DFT results

PBEsol on r2SCAN+rVV10 geometries gives a shorted capacitor of wurtzite Al0.67Sc0.33N (0001) between Mo(110) electrodes (8 cation planes thick, ordered alloy with zigzag chains of the rarer cation, bcc Mo strained to fit the film, single domain, with Si in place of all the outermost cations at its top interface, polarized toward the top interface) (remark: the same calculation in HSE06 missed its lab check) an electron barrier (interface that the polarization points away from) of 0.80 eV, an electron barrier (interface that the polarization points toward) of 1.72 eV, a hole barrier (interface that the polarization points away from) of 2.09 eV and a hole barrier (interface that the polarization points toward) of 1.17 eV.